Simulation summary

| Compound | Symmetry | System | Method | Remark | Result |
|---|---|---|---|---|---|
| atomic H adsorbed on Al/Ni-terminated NiAl(110) precovered with 3.2 CH2CHCH2 per nm² | - | 0.94 nm² cell | rev-vdW-DF2 | this method missed its lab check on clean surfaces; the layer rearranges into a lower form than its reference | formation energy E_f with respect to gaseous H2 -0.39 eV; shift in adsorption energy vs. the clean surface (positive if weaker) -0.08 eV |
| Ru(0001)-(2×2) with 0.25 ML of O in hcp sites | - | N atom (bonded to 2 C and Si) of intact adsorbed SiH3(NEt2), coverage = 0.99/nm2 | r2SCAN ΔSCF on r2SCAN+rVV10 geometries | not checked against measurements; at best metastable, as a reacted form is lower | initial-state part of the N 1s shift (relative to N bonded to 2 C and Si in gaseous SiH3(NEt2), after adding the adsorbate-free surface's work function) 1.29 eV |
| Si0.5Ge0.5(100)-(2×1):H (one H per dimer atom) | - | etch step (*Ge)(*Si)GeF2 + HF(g) + H2O(g) → (*Si)GeF3 + *GeH + H2O(g) (HF breaking the Ge-Ge back bond, with H2O as the proton's relay; once the site has reacted with 1 HF), at the Ge whose 2.42 Å bond ruptures, initially bound to F at 1.75 and 1.77 Å, Si at 2.39 Å and Ge at 2.42 Å, lateral cell area 1.22 nm² | r2SCAN+rVV10 | this method missed its lab check on barriers; one random arrangement of the alloy | E_act (adsorbed reactants → TS) 1.73 eV; TS energy relative to isolated reactants 0.70 eV; Ea,rev (from adsorbed products) 1.16 eV |
| Ir(CH2CHCHCH2)Cp adsorbed on Ir(100) | - | - | optB88-vdW//rev-vdW-DF2 | the same calculation in rev-vdW-DF2 missed its lab check on binding energies | free energy of adsorption with harmonic vibrational contributions at 200 °C and 10 Pa -0.15 eV; free energy of adsorption with harmonic vibrational contributions at 300 °C and 10 Pa 0.12 eV; free energy of adsorption with harmonic vibrational contributions at 400 °C and 10 Pa 0.38 eV |
| the reaction Si3H8* → SiH3SiH2* + SiH3* on Si-terminated C54-TiSi2(111) precovered with 1.7 C6H6 per nm² | - | 1.82 nm² cell | harmonic transition-state theory on RPBE//rev-vdW-DF2 | a pose with a barely broken bond is lower; an adsorbed state may be short-lived; it may split as it lands; the reactant is unbound in this method, so this means little | log₁₀ of the forward rate constant kf (s⁻¹) at 200 °C 3.0; log₁₀ of the forward rate constant kf (s⁻¹) at 300 °C 4.4; log₁₀ of the forward rate constant kf (s⁻¹) at 400 °C 5.4 |
| an extra W atom in amorphous SiOₓ with x = 1.5 | - | charge +3, mean over cells' lowest sites | DFT (r2SCAN) | this method missed its lab check; the glass is a bond-switching model; charge or spin leaves the guest in some cells | d_min(W–X), X = any neighbouring atom 2.22 Å |
| Rh(cyclo[CCHCHCHCH]) adsorbed on Rh(100) | - | - | r2SCAN+rVV10//rev-vdW-DF2 | the same calculation in rev-vdW-DF2 missed its lab check; an adsorbate's ring lies on the surface, and has nearly left its metal | formation energy relative to Rh(s), CH4(g) and H2(g) 5.24 eV |
| amorphous Ga-Zn oxide (Ga:Zn = 5:1) | - | Ga atom (bonded to 4 O at 1.81 to 1.86 Å) (the highest in coupling of 3 such), defect-free, quenched sample 8 | HSE06 on r2SCAN geometries | such values missed their lab check; a learned potential made the glass | NQCC C_Q for Ga-71 10.9 MHz |
| α-cristobalite SiO2(101) with a single-silanol density of 4.9 nm⁻² | - | band of the rock of CH3 bonded to N (the 3rd highest in wavenumber of 4 such; 5 modes per cell) at the reacting site after the step O-SiMe3* + SiH(NMe2)3 → O-SiH(NMe2)2* + SiMe3(NMe2) (earlier: SiMe3(NMe2) binds at O-H and loses NMe2 as HNMe2), lateral cell size 1.6 nm² | rev-vdW-DF2 | such values missed their lab check in r2SCAN+rVV10; the product may have lower forms | intensity-weighted ⟨ν̃_harm⟩ 1108 cm-1 |
| glassy SnO2 | - | one Ar atom, at the saddle point of the hop through one cell's limiting aperture, centered 1.53 Å from the closest atom of the undeformed glass, nearest contact Ar–O 2.51 Å | r2SCAN+rVV10 | a learned potential made the glass; bonds of the glass change; what the saddle joins is unconfirmed; a lower path may be missing; the top is approximate, as no saddle converged | ω_harm of the guest (highest mode, fixed host) 300 cm-1; 2nd largest harmonic wavenumber of the guest species with the host immobilized 250 cm-1 |
| lone Cr ad-atom on W(100) | - | - | transition-state theory on RPBE with r2SCAN+rVV10's prefactor | the same calculation in r2SCAN+rVV10 missed its lab check on barriers; functionals disagree on its spin | single-path hopping rate in the most favorable direction at 25 °C 0.00093 s⁻¹; single-path hopping rate in the most favorable direction at 100 °C 1.3 s⁻¹; single-path hopping rate in the most favorable direction at 250 °C 5400 s⁻¹; single-path hopping rate in the most favorable direction at 400 °C 540000 s⁻¹ |
| reaction AlH2(Cp)* → AlH(Cp)* + H* on Al-terminated Ni2Al3(10-11) | - | - | rev-vdW-DF2 | this method missed its lab check; an adsorbate's ring lies on the surface, and has nearly left its metal | activation barrier relative to the adsorbed reactant 0.56 eV |
| Sb substituted at the Ni position in non-crystalline Ni50Ta50 | - | site-averaged | DFT (r2SCAN) | this method missed its lab check; a learned potential made the glass; some hops end in hardly any well; only 2 sites gave a value; sites were chosen for an easy hop of the host's atom | activation energy offset from nickel self-diffusion by vacancy hopping (migration energy difference minus vacancy binding energy) -0.56 eV |
| shorted MIM capacitor with a wurtzite Al0.67Sc0.33N(0001) dielectric and Pt(111) electrodes | - | 8 cation planes thick, ordered alloy with zigzag chains of the rarer cation, fcc Pt strained to fit the film, single domain, with In in place of all the outermost cations at its top interface, polarized away from the top interface | LDA on r2SCAN+rVV10 geometries | not checked against measurements; an interface reacted | E⊥ in the film (normal to the film plane, negative if opposing P) -2.3 MV/cm |
| TaAl3 | I4/mmm | D022 structure, under a constant hydrostatic tension of 2 GPa | DFT (r2SCAN) | - | length of lattice vector a 3.851 Å; cell length c 8.538 Å |
| HfF4* + H* → HfF3* + HF* on the Si-terminated HfSi(210) surface (b < c < a) | - | - | r2SCAN+rVV10//rev-vdW-DF2 | the same calculation in rev-vdW-DF2 missed its lab check | reaction barrier referenced to the separately adsorbed reactants 2.34 eV |
| gaseous P(NMe2) | - | name: (dimethylamido)phosphorus | binary-encounter-Bethe (BEB) theory on G0W0 levels//ωB97X-D3(BJ) | not checked against measurements | electron-impact TICS at 8 eV 0.263 Å²; electron-impact TICS at 10 eV 1.02 Å²; electron-impact TICS at 12 eV 1.81 Å²; electron-impact TICS at 15 eV 3.16 Å²; electron-impact TICS at 20 eV 5.86 Å²; electron-impact TICS at 30 eV 9.59 Å² |
| substitutional Sb at the Ti site 1.1 Å below the Si/Ti-terminated Ti5Si3(0001) surface | - | Sb displaced from the lattice site after relaxation | BEEF-vdW on rescaled rev-vdW-DF2 geometries | the same calculation in rev-vdW-DF2 missed its lab check on pure metals; not fully relaxed; metastable, as a structure with a displaced host atom lies over 1 eV lower | E_subst for Sb replacing Ti, with μ(Sb) = E(SbH3, gas) − (3/2)E(H2, gas) and μ(Ti) = E(solid Ti) per atom 0.33 eV; E_seg (vs. equivalent site 3.8 Å deep, negative when this site is preferred) -1.57 eV |
| the gas-phase dissociative electron attachment e⁻ + VH(NHMe)3 → VH(NHMe)2⁻ + NHMe | - | - | PBE0-D3(BJ)//ωB97X-D3(BJ) | not checked against measurements | 0 K thermochemical threshold energy 2.35 eV |
| amorphous Ga-Zn oxide (Ga:Zn = 2:1) | - | O atom (bonded to 2 Ga and 1 Zn; 3.92 Å from the defect) at an O vacancy (charge +2; the missing O was bonded to 2 Ga and 2 Zn; nearest metals Ga at 2.2 Å, Zn at 2.4 Å, Ga at 2.4 Å, Zn at 2.7 Å and Zn at 2.8 Å) | DFT (r2SCAN) | such values missed their lab check; a learned potential made the glass | ¹⁷O quadrupolar coupling constant C_Q -2.47 MHz; asymmetry ηQ of the quadrupole coupling tensor 0.08 |
| the aqueous oxidation of the Si-Si bond of SiH(OSiH3)(SiH3)-SiH3 (a cluster model of silicon's native oxide) by ClO⁻ | - | 3 further explicit waters, etchant at 1 mol/L, one-step oxidation | B3LYP-D4/C-PCM | this method missed its lab check; only the oxidant's O transfer was searched, and its Cl transfer may be much faster | rise in G at 25 °C evaluated between the same two points as the ωB97M-V barrier 55.1 kJ/mol |
| baddeleyite (zirconium oxide) | - | N_i defect, N↑ − N↓ equivalent to 1 μB at q = -2 and 0 μB at q = -3 | HISS | one charge is never the lowest (negative U) | generalized coordinate change ΔQ, charge states -2/-3 5.56 amu^½ Å; maximum ionic displacement between the -2 and -3 charge states 0.45 Å |
| H-terminated diamond(001)-(2×1) | - | neutral As atom on C's site, 1.01 nm² slab cell | r2SCAN+rVV10 | a carrier lies partly on the slab's underside; includes a rearrangement of the surface | average As-host bond distance d_avg (surface atomic layer) 2.02 Å; average bond length between As in the second atomic layer and its host neighbors 1.95 Å; mean nearest-neighbour As–host distance in the top atomic layer at a site bared of its H 1.97 Å |
| glassy Si4O5N2 | - | reaction Si-N + H2 → Si-H + H-N of one molecule with one Si-N bond, with the molecule beside the bond before reaction, for one typical 1.74 Å Si–N bond, attacked Si bonded to 2 O and 2 N, leaving N to 3 Si at 115° and 126° to the bond | r2SCAN+rVV10 | a learned potential made the glass | Bader charge on the attacked Si atom 3.20 e; Bader effective charge of the departing N atom -2.33 e; partial charge (Bader) on the attacking H of the molecule 0.00 e; atoms-in-molecules (AIM) net charge of the transferred hydrogen 0.00 e |
| lone Sb ad-atom on Al(100) | - | - | DFT (PBEsol) | the same calculation in r2SCAN+rVV10 missed its lab check on barriers | ΔE_hop, easy direction 0.684 eV |
| clean (001)-oriented monoclinic HfO2 surface | - | C atom (bonded to 3 H and Ga, and to Hf of the surface) of intact adsorbed GaMe3, coverage = 0.95/nm2 | PBEsol ΔSCF on r2SCAN+rVV10 geometries | not checked against measurements; the surface is metastable, as it has a lower form | C 1s core-level shift (CLS) referenced to C with 3 H and one Ga as bonded neighbors in the free TMGa molecule -0.63 eV |
| hexagonal tantalum mononitride | P-62m | dissolved Na, rich limits from the elemental reference phases or the onset of spontaneous vacancy formation, neglecting secondary compound phases | DFT (r2SCAN) | this method missed its lab check; may not be converged with the cell's size; this route is in doubt | equilibrium activation energy for diffusion by the Ta vacancy mechanism, relative to its most stable site (Ta-rich limit) 7.33 eV; N-rich equilibrium activation enthalpy of diffusion via V_Ta, with its most stable site as the zero of energy 4.63 eV |
| structural model 4 of SiO2 on (001)-oriented Si | - | added F atom (bonded to 1 Si at 1.57 Å; 4.2 Å into the amorphous SiO2 from the interface) at a Si dangling bond (backed by three O) with added F (charge 0; 4.0 Å into the amorphous SiO2 from the interface) in a stack | PBEsol ΔSCF on HSE06 geometries | atoms' shifts narrowly missed their lab check; one small model of the interface | F 1s peak position in binding energy (zero at the Si VBM, one-point experimental calibration) 686.65 eV |
| near-interface V_Al in a pseudomorphic Al0.25Ga0.75N/GaN(0001) heterostructure | - | 1.6 Å from interface 1 toward the Al0.25Ga0.75N interior, Ga-face ((0001)) GaN abutting Al0.25Ga0.75N, 4 N neighbour shell | TASK | one site in one model; the same calculation in HSE06 missed its lab check | thermodynamic charge transition level ε(0/-1) referenced to the GaN valence band maximum 0.94 eV; thermodynamic charge transition level ε(-1/-2) referenced to the GaN valence band maximum 1.31 eV; thermodynamic charge transition level ε(-2/-3) referenced to the GaN valence band maximum 1.67 eV |
| a-In–Ga–Zn–O with cation ratio In:Ga:Zn = 4:2:3 | - | O atom (neighbours Zn at 1.90 Å (which has 4 O), Zn at 1.94 Å (5 O), In at 2.23 Å (5 O); 2.6 Å from the defect) at interstitial H (charge -1; as H on metal; nearest metals Zn at 1.6 Å, In at 2.0 Å, Zn at 2.7 Å, Zn at 2.8 Å and Zn at 3.1 Å) | LAK on r2SCAN geometries | such values missed their lab check; a learned potential made the glass; usually not the lowest form at this charge; includes a lasting rearrangement of the glass; the sign means little, as η is near 1 | ¹⁷O quadrupolar coupling constant C_Q -2.24 MHz; asymmetry ηQ of the quadrupole coupling tensor 0.99 |
| elemental silicon | - | Se_Si-Sb_Si associate, q = 0, S = 1/2, approximately C_3v symmetry | r2SCAN on HSE06 geometries | probably depends on the cell's size | net unpaired spin on all antimony atoms combined 0.01 electrons; net unpaired spin on all selenium atoms combined 0.02 electrons; net unpaired spin on all silicon atoms combined 0.97 electrons |
| LiNbO3-type lithium metatantalate | - | Pt_i defect, each chemical potential set to the energy per atom of the pure element | hybrid DFT (HSE06) | a lower state may be missing; a hybrid suits this metal reservoir poorly; not checked against measurements | defect formation energy at the valence band maximum (q = 0) 4.85 eV; defect formation energy at the valence band maximum (q = -1) 9.76 eV; defect formation energy at the valence band maximum (q = -2) 14.75 eV |